Simulation summary

| Compound | Symmetry | Functional | Remark | Calculated optical gap by G0W0 and the Bethe-Salpeter equation [eV] |
|---|---|---|---|---|
| rhombohedral LuInN₂ | R-3m | G0W0 with the Wannier-Mott model (from r²SCAN) | with the Wannier-Mott model standing in for that equation, estimated for the indirect exciton, with the direct one at 2.71 eV | 2.41 |